r2SCAN on HSE06 geometries gives B on Al's site next to Mg on Al's site in wurtzite AlN [P63mc] (charge +1, spin 1, about Cs symmetry, nucleus: Al with 4 N at 1.87 to 1.92 Å, 1.92 Å from the atom with the most spin) a ²⁷Al quadrupolar coupling constant of 5.22 MHz and a ∫(ρ↑ − ρ↓) dV over the atom's Voronoi cell of -0.001 electrons.